| compound | system | theory | remark | result |
|---|---|---|---|---|
| the reaction AlHI2* → AlHI* + I* on Al-terminated NiAl(100) | - | harmonic transition-state theory on r²SCAN+rVV10//rev-vdW-DF2 | the same calculation in rev-vdW-DF2 missed its lab check on barriers; the saddle has no imaginary mode on a rigid slab; an earlier saddle may be higher | log10 of the forward rate coefficient in s⁻¹ at 200 °C 12.5; log10 of the forward rate coefficient in s⁻¹ at 300 °C 12.5; log10 of the forward rate coefficient in s⁻¹ at 400 °C 12.5; 300 °C reverse rate constant per site at unit coverages, log10(k/s⁻¹) 8.4; log10 γ at 300 °C, γ = reaction probability per gas-surface collision 0.0 |
| IrCl3* → IrCl2* + Cl* on Ir(111) already carrying 21.3 × 10¹⁴ B adatoms/cm² | supercell area of 1.03 nm² | harmonic transition-state theory on r²SCAN+rVV10//rev-vdW-DF2 | the same calculation in rev-vdW-DF2 missed its lab check on clean surfaces' barriers; the surface itself rearranges; it may split as it lands; the barrier may be too high, as the path starts above the reactants' lowest state; the saddle has no imaginary mode on a rigid slab; the search may have missed a lower arrangement of the layer; may be too fast, as any rise to the separated fragments isn't counted | log10 of the forward rate coefficient in s⁻¹ at 200 °C 8.0; log10 of the forward rate coefficient in s⁻¹ at 300 °C 8.7; log10 of the forward rate coefficient in s⁻¹ at 400 °C 9.3 |
| formation of CH3CH(CH3)O* and SiI* from SiIOCH(CH3)2* on (021)-oriented C49-TiSi2 with silicon termination (axis convention a < c < b) | - | harmonic transition-state theory on RPBE//rev-vdW-DF2 | - | log10 of the forward rate coefficient in s⁻¹ at 200 °C 6.3; log10 of the forward rate coefficient in s⁻¹ at 300 °C 7.4; log10 of the forward rate coefficient in s⁻¹ at 400 °C 8.1; 300 °C reverse rate constant per site at unit coverages, log10(k/s⁻¹) 3.2 |
| the reaction Zr(cyclo[CCHCHCHCH])Cl3* → ZrCl3* + cyclo[CCHCHCHCH]* on Al-terminated D023-ZrAl3(110) | - | harmonic transition-state theory on r²SCAN+rVV10//rev-vdW-DF2 | the same calculation in rev-vdW-DF2 missed its lab check on barriers | log10 of the forward rate coefficient in s⁻¹ at 200 °C -2.8; log10 of the forward rate coefficient in s⁻¹ at 300 °C 0.3; log10 of the forward rate coefficient in s⁻¹ at 400 °C 2.4; 300 °C reverse rate constant per site at unit coverages, log10(k/s⁻¹) 8.8 |
| the reaction Al(CH3)2Cl* → Al(CH3)Cl* + CH3* on Al/Sc-terminated Al3Sc(111) precovered with 16.4 Al per nm² | 1.16 nm² cell | harmonic transition-state theory on r²SCAN+rVV10//rev-vdW-DF2 | the same calculation in rev-vdW-DF2 missed its lab check on clean surfaces' barriers; the surface itself rearranges; an adsorbed state may be short-lived; the saddle has no imaginary mode on a rigid slab; may be too fast, as any rise to the separated fragments isn't counted | log10 of the forward rate coefficient in s⁻¹ at 200 °C 8.6; log10 of the forward rate coefficient in s⁻¹ at 300 °C 9.2; log10 of the forward rate coefficient in s⁻¹ at 400 °C 9.6 |
| reaction of adsorbed Ni(CH2CHCH2)2 with adsorbed H to form adsorbed Ni(CH2CHCH2) and adsorbed CH3CHCH2 on the Al-terminated (10-11) facet of Ni2Al3 | - | harmonic transition-state theory on rev-vdW-DF2 | this method missed its lab check on barriers; a lower path, on which other bonds change too, may exist; an earlier saddle may be higher | log10 of the forward rate constant in s⁻¹ at 200 °C, per site at unit coverages -1.1; log10 of the forward rate constant in s⁻¹ at 300 °C, per site at unit coverages 1.3; log10 of the forward rate constant in s⁻¹ at 400 °C, per site at unit coverages 3.0; 300 °C reverse rate constant per site at unit coverages, log10(k/s⁻¹) -4.5 |
| reaction of adsorbed MoO2Br2 with adsorbed Zn to give adsorbed MoO2Br and adsorbed ZnBr on Mo(110) pre-covered with 14.3 Zn atoms per nm² | supercell area of 1.12 nm² | harmonic transition-state theory on optB88-vdW//rev-vdW-DF2 | the same calculation in rev-vdW-DF2 missed its lab check on clean surfaces' barriers; may be too fast, as any rise to the separated fragments isn't counted | log10 of the forward rate constant in s⁻¹ at 200 °C, per site at unit coverages 13.0; log10 of the forward rate constant in s⁻¹ at 300 °C, per site at unit coverages 13.1; log10 of the forward rate constant in s⁻¹ at 400 °C, per site at unit coverages 13.1 |
| reaction Si2Cl6* → 2 SiCl3* on Ni-terminated δ-Ni2Si(100) (axes b < a < c) precovered with 3.8 Cl per nm² | supercell area of 1.05 nm² | harmonic transition-state theory on rev-vdW-DF2 | this method missed its lab check on clean surfaces' barriers; the layer rearranges into a higher form than its reference, and a lower one may exist; the barrier may be too high, as the path starts above the reactants' lowest state; the surface itself rearranges; only an estimate, as no saddle converged; may be too fast, as any rise to the separated fragments isn't counted | log10 of the forward rate coefficient in s⁻¹ at 200 °C 6.6; log10 of the forward rate coefficient in s⁻¹ at 300 °C 7.5; log10 of the forward rate coefficient in s⁻¹ at 400 °C 8.1 |
| loss of one H atom from adsorbed CHCHCHCHCCH to the W(110) surface, leaving CHCCHCHCCH* and H* | - | harmonic transition-state theory on rev-vdW-DF2 | this method missed its lab check on barriers | log10 of the forward rate coefficient in s⁻¹ at 200 °C 8.9; log10 of the forward rate coefficient in s⁻¹ at 300 °C 9.7; log10 of the forward rate coefficient in s⁻¹ at 400 °C 10.2; 300 °C reverse rate constant per site at unit coverages, log10(k/s⁻¹) -0.8 |
| reaction Hf(NH2)CpCl2* → Hf(NH2)CpCl* + Cl* on Hf/N-terminated HfN(100) | - | harmonic transition-state theory on rev-vdW-DF2 | this method missed its lab check on barriers | log10 of the forward rate coefficient in s⁻¹ at 200 °C 9.6; log10 of the forward rate coefficient in s⁻¹ at 300 °C 10.2; log10 of the forward rate coefficient in s⁻¹ at 400 °C 10.5 |
| reaction CoH(tmeda)Cl* → Co(tmeda)Cl* + H* on Co(0001) | tmeda: tetramethylethylenediamine | harmonic transition-state theory on optB88-vdW//rev-vdW-DF2 | the same calculation in rev-vdW-DF2 missed its lab check on barriers; only an estimate, as no saddle converged | log10 of the forward rate coefficient in s⁻¹ at 200 °C 8.4; log10 of the forward rate coefficient in s⁻¹ at 300 °C 9.2; log10 of the forward rate coefficient in s⁻¹ at 400 °C 9.8 |
| elementary step *SiH2Br2 → *SiHBr2 + *H on tetragonal-phase MoSi2(110) with mixed Mo/Si termination | - | harmonic transition-state theory on optB88-vdW//rev-vdW-DF2 | the same calculation in rev-vdW-DF2 missed its lab check on barriers; it probably has a faster way to split; no saddle was found on the path | log10 of the forward rate coefficient in s⁻¹ at 200 °C 13.0; log10 of the forward rate coefficient in s⁻¹ at 300 °C 13.1; log10 of the forward rate coefficient in s⁻¹ at 400 °C 13.1; 300 °C reverse rate constant per site at unit coverages, log10(k/s⁻¹) 11.8; log10 γ at 300 °C, γ = reaction probability per gas-surface collision 0.0 |